{"compound": "AlCr2V3", "space_group": "P4/mmm", "method": "SOGGA", "remark": "doubtful: it includes the strain energy of another functional's geometry", "formation enthalpy [eV/atom]": -0.11}
{"compound": "AlCr4W", "space_group": "F-43m", "method": "PBEsol", "formation enthalpy [eV/atom]": -0.05}
{"compound": "PbRuLaSi", "space_group": "P21/m", "method": "vdW-DF3-opt1", "formation enthalpy [eV/atom]": -0.65}
{"compound": "Al4CuIr3La2", "space_group": "P-4m2", "method": "PBEsol", "formation enthalpy [eV/atom]": -0.69}
{"compound": "CdBeSSe", "space_group": "R3m", "method": "PET-OMat-S (machine-learned potential)", "formation enthalpy [eV/atom]": -0.66}
{"compound": "TaZrSc6", "space_group": "Pmm2", "method": "SOGGA11", "remark": "doubtful: it includes the strain energy of another functional's geometry", "formation enthalpy [eV/atom]": 0.08}
{"compound": "Pb2Ba3Ge2", "space_group": "Immm", "method": "SCAN+rVV10", "remark": "doubtful: it includes the strain energy of another functional's geometry", "formation enthalpy [eV/atom]": -0.64}
{"compound": "plutonium monotelluride", "space_group": "Pm-3m", "method": "LDA", "formation enthalpy [eV/atom]": -0.94}